DFT results

crystal & space group & system & functional & remark & result \\
\hline
TiVW2N4 & Pmm2 & - & rSCAN & doubtful: it includes the strain energy of another functional's geometry & energy of formation -0.98 eV per atom \\
cubic Ce$_3$GaN & Pm-3m, cubic & - & r2SCAN & - & net moment 0.54 μB per atom \\
cubic Cs$_2$RbAsF$_6$ & Fm-3m, cubic & uniaxial strain ε = +1.6% along [110] & PBEsol & without LO-TO splitting & top optical phonon 471 cm⁻¹ \\
cubic Zr$_6$AgIn & Pm-3, cubic & - & HSE12 & - & Poisson's ratio (Hill average) 0.237; longitudinal speed of sound in a polycrystal 4.940 km/s; transverse speed of sound in a polycrystal 2.900 km/s; elastic Debye temperature 342.1 K \\
cubic LiNi$_4$Sb & F-43m, cubic & - & LDA & - & density of states within about 0.2 eV of the Fermi level 0.836 states/eV per atom \\
trigonal Ti$_6$N & P-31m, trigonal & - & PBEsol+DMFT & - & largest lasting moment of a d shell in the paramagnet 0.127 μB; largest instantaneous moment of a d shell 1.635 μB; mass enhancement of the quasiparticles 1.237 \\
trigonal Sr$_3$Li$_2$Mg$_2$P$_4$ & P-3m1, trigonal & - & HSE06 & - & mean electron mass 0.42 electron masses \\
FeNi7 & Fm-3m & on the lattice of FePd7 & PBEsol & - & net moment 1.02 μB per atom \\